| crystal | symmetry | method | result |
|---|---|---|---|
| cubic Fr2KBiF6 | Fm-3m | r²SCAN | E_above_hull 0.0 meV/atom; crystal density 5.97 g/cc; DFT+SOC formation energy -2.772 eV/atom |
| monoclinic Ca3Mg2Cu4 | C2/m | r²SCAN | ΔHf -0.08 eV/atom |